First-principles data

When a lanthanum substitutional on yttrium (next to 2 Al, 10 Y and 1 Zn) in Al2ZnY8 (space group P-1) (1 in every 24 substituted) is calculated with PBEsol, the energy of substitution is 0.06 eV.
When a neutral Ir-on-Rh antisite in BaRhIrSn2 (space group P4/nmm) (30-atom cell) is calculated with HISS, the N(E) within ~0.4 eV of E_F is 0.474 states/eV per atom.
When a neutral Ti-on-Hf antisite in HfTiN2 (space group R-3m) (28-atom cell, from the pure elements) is calculated with MACE-MPA-0 (machine-learned potential), the E_form is 0.09 eV.
When Ra2TeF2 (space group I4/mmm) is calculated with HLE16 (remark: doubtful), the reciprocal of the direction-averaged inverse hole effective mass is 1.014 m₀.
When an aluminum substitutional on indium (12-fold site) in In4Ca3Ge2 (space group P31m) (1 in every 12 substituted) is calculated with r2SCAN, the N(E) within ~0.4 eV of E_F is 0.340 states/eV per atom.
When Ag4Cu5 (space group I4/mmm) is calculated with PBEsol, the formation enthalpy is 0.09 eV per atom.
We ran rVV10 on Ni4Pt3Co (space group P4/mmm) and found that its N(E) within ~0.4 eV of E_F is 1.434 states/eV per atom, its spin polarization near the Fermi level is -43.26 % and its largest local magnetic moment (spin contribution) is 1.804 Bohr magnetons.
We ran SCAN+rVV10 on a cadmium substitutional on indium in InCr2Se4 (space group I4_1/amd) (1 in every 4 substituted) and found that its N(E) within ~0.4 eV of E_F is 0.293 states/eV per atom, its spin polarization near the Fermi level is 50.36 %, its net magnetic moment of the simulation cell (spin only) is 25.83 Bohr magnetons and its largest local magnetic moment (spin contribution) is 3.278 Bohr magnetons.
We ran N12 on Ga2PtRhTi2 (space group P-6m2) and found that its formation enthalpy is -0.85 eV per atom.
When a neutral Au vacancy in Au3TaSe4 (space group P-43m) (32-atom cell) is calculated with PBEsol, the calculated widest gap in the density of states around E_F is 0.506 eV and the calculated ε(lowest unoccupied) − ε(highest occupied) is 0.000 eV.
When a nitrogen substitutional on carbon (site 4 of 5) in ordered Ta0.75Nb0.25C (space group R-3m) (4.17% N substitution) is calculated with PBEsol, the N(E) within ~0.4 eV of E_F is 0.326 states/eV per atom.
In experiments on undoped As2Se3 (P21/c), the band gap is 1.85 eV. We ran rVV10 on a lead substitutional on arsenic (site 2 of 2) in monoclinic arsenic selenide (space group P2_1/c) (1 in every 16 substituted) and found that its calculated widest gap in the density of states around E_F is 0.782 eV and its calculated ε(lowest unoccupied) − ε(highest occupied) is 0.000 eV.